formula & space group & case & theory & remark & result \\
\hline
FeRh$_2$Al$_8$ & - & slab cut parallel to the (001) plane, ~11 Å thick, indexed on the ordered crystal's axes, outermost Al replaced by In & PBEsol+DMFT & - & computed electronic band gap 0.00 eV \\
AlNbC$_2$ & R-3m & (11-20) slab, 9.3 Å thick film & mBEEF & - & density of states N(E) averaged over approximately E$_F$ ± 0.2 eV 0.213 states/eV per atom \\
CdAl$_4$Sb$_4$Se & Cm & - & GGA-PBEsol & - & a-axis lattice constant 7.529 angstrom; lattice constant b 4.366 angstrom; cell parameter along the c axis 17.87 angstrom; crystallographic density D$_x$ 4.490 g/cm3; mean nearest-neighbour (NN) spacing 2.617 angstrom; mean separation ⟨d⟩ between antimony and its 4 closest neighbors 2.672 angstrom \\
Hf$_2$ZrAgN & P2/m & substitutional P impurity at the N site, sublattice concentration 1/6 & GGA-PBEsol & - & substitution energy E$_{sub}$ 3.48 eV \\
Sr6AuN & C2/m & neutral point defect V_N, pure-element reservoirs, 32-atom supercell & rev-vdW-DF2 & doubtful: it includes the strain energy of another functional's geometry & defect formation energy 1.57 eV \\
CsNaCuP & P2$_1$/m & substitutional Si impurity at the P site, sublattice concentration 1/8 & r2SCAN+rVV10 & - & total spin magnetic moment of the cell 1 μB; largest local spin magnetic moment μ$_{spin}$ 0.165 μB \\
Zr$_2$Al$_2$Si$_2$C$_5$ & R-3m & substitutional Ge impurity at the C site (4-fold site), sublattice concentration 1/15 & r2SCAN meta-GGA & - & density of states N(E) averaged over approximately E$_F$ ± 0.4 eV 0.169 states/eV per atom \\
RhCu2Al3 & P-3m1 & (11-20) surface, 8.4 Å film & HISS & doubtful & density of states N(E) averaged over approximately E$_F$ ± 0.2 eV 0.286 states/eV per atom \\